Calculated properties

## an extra O atom in amorphous W4N, mean over cells, without zero-point energy
PBEsol on rescaled r2SCAN geometries results
remark: not checked against measurements; the glass itself settled at a site, which makes this unsure; a most stable site has a host atom moved to another place, and a lower one may have been missed; for H in metallic glasses such barriers are mostly above the measured ones; a learned potential made the glass
Ea for diffusion: 2.14 eV

## single H atom inserted into amorphous Pd78Cu6Si16, without zero-point correction, top of the lowest-barrier long-range migration path in one cell, palladium neighbors at 1.70, 1.74 and 1.75 Å
PBEsol on rescaled r2SCAN geometries results
remark: the same calculation in r2SCAN missed its lab check on diffusion barriers; a lowest site has an imaginary mode, so a lower one may exist; for H in metallic glasses such barriers are mostly above the measured ones; a learned potential made the glass
Ea for diffusion: 0.29 eV

## single N atom inserted into amorphous TaN, without zero-point correction, top of the lowest-barrier long-range migration path in one cell, tantalum neighbors at 1.96, 2.29 and 2.36 Å
PBEsol on rescaled r2SCAN geometries results
remark: not checked against measurements; the glass itself settled at a site, which makes this unsure; a most stable site has a host atom moved to another place, and a lower one may have been missed; exchange with the host's own atoms wasn't searched, and may be easier; for H in metallic glasses such barriers are mostly above the measured ones; a learned potential made the glass
Ea for diffusion: 2.86 eV

## an extra Cl atom in amorphous Ti35Si22N43, mean over cells, without zero-point energy
PBEsol on rescaled r2SCAN geometries results
remark: not checked against measurements; a most stable site has a host atom moved to another place, and a lower one may have been missed; the glass itself settled at a site, which makes this unsure; the chain of hops may not join up in DFT; for H in metallic glasses such barriers are mostly above the measured ones; a learned potential made the glass
Ea for diffusion: 3.39 eV

## single O atom inserted into amorphous Ti35Al15N50, in one cell, at the highest saddle of the easiest endless path, with nearby atoms Ti 1.80, Ti 1.94, N 2.41 Å away, without zero-point energy
DFT-r2SCAN results
remark: not checked against measurements; a most stable site has a host atom moved to another place, and a lower one may have been missed; for H in metallic glasses such barriers are mostly above the measured ones; a learned potential made the glass
Ea for diffusion: 3.12 eV

## single F atom inserted into amorphous TiSi, in one cell, at the highest saddle of the easiest endless path, with nearby atoms Ti 2.10, Ti 2.12, Ti 2.19, Si 2.28 Å away, without zero-point energy
RPBE on rescaled r2SCAN geometries results
remark: not checked against measurements; a most stable site has a host atom moved to another place, and a lower one may have been missed; for H in metallic glasses such barriers are mostly above the measured ones; a learned potential made the glass
Ea for diffusion: 1.78 eV

## single H atom inserted into amorphous Ni50Zr50, mean of the supercells, without zero-point correction
PBEsol on rescaled r2SCAN geometries results
remark: the same calculation in r2SCAN missed its lab check on diffusion barriers; the glass itself settled at a site, which makes this unsure; for H in metallic glasses such barriers are mostly above the measured ones; a learned potential made the glass
Ea for diffusion: 0.68 eV

## an extra O atom in amorphous Ta75Si25, in one cell, at the highest saddle of the easiest endless path, with nearby atoms Ta 1.95, Ta 2.00, Ta 2.07 Å away, without zero-point energy
DFT-r2SCAN results
remark: not checked against measurements; the glass itself settled at a site, which makes this unsure; for H in metallic glasses such barriers are mostly above the measured ones; a learned potential made the glass
Ea for diffusion: 2.02 eV

## an extra O atom in amorphous Ta2N, in one cell, at the highest saddle of the easiest endless path, with nearby atoms Ta 1.98, Ta 1.99, Ta 2.20 Å away, without zero-point energy
PBEsol on rescaled r2SCAN geometries results
remark: not checked against measurements; the glass itself settled at a site, which makes this unsure; for H in metallic glasses such barriers are mostly above the measured ones; a learned potential made the glass
Ea for diffusion: 1.86 eV

## single N atom inserted into amorphous Ta4N5, mean of the supercells, without zero-point correction
DFT-r2SCAN results
remark: not checked against measurements; the glass itself settled at a site, which makes this unsure; a most stable site has a host atom moved to another place, and a lower one may have been missed; an unconverged hop may be higher; exchange with the host's own atoms wasn't searched, and may be easier; for H in metallic glasses such barriers are mostly above the measured ones; a learned potential made the glass
Ea for diffusion: 3.82 eV

## single O atom inserted into amorphous Ta36Si14N50, mean of the supercells, without zero-point correction
PBEsol on rescaled r2SCAN geometries results
remark: not checked against measurements; one hop may have a higher saddle; the chain of hops may not join up in DFT; the glass itself settled at a site, which makes this unsure; a cell of the glass isn't fully settled; leaves out a cell with no converged saddle; for H in metallic glasses such barriers are mostly above the measured ones; a learned potential made the glass
Ea for diffusion: 2.59 eV

## single N atom inserted into amorphous Ti37Al27C36, mean of the supercells, without zero-point correction
DFT-r2SCAN results
remark: not checked against measurements; the glass itself settled at a site, which makes this unsure; for H in metallic glasses such barriers are mostly above the measured ones; a learned potential made the glass
Ea for diffusion: 1.71 eV